Computed values

r2SCAN ΔSCF on r2SCAN+rVV10 geometries run on α-cristobalite SiO2(101) slab with single (Q3) silanols at a coverage of 4.9 nm⁻², C atom (in C6H13O3V; bonded to O and 2 C) of the adsorbed product of the step O-VO(OiPr)2* + H → O-VO(OiPr)(OCMe2)* + H2 (earlier: VO(OiPr)3 binds at O-H and loses OiPr as iPrOH), coverage = 0.61/nm2 (remark: its lab check passed, but had no case like this; the product may have lower forms; less sure, as electrons probably drifted into a level that the hole pulls down) finished: core-level C 1s binding energy (from the vacuum level of the adsorbate-free surface, calibrated to one measured line) = 292.45 eV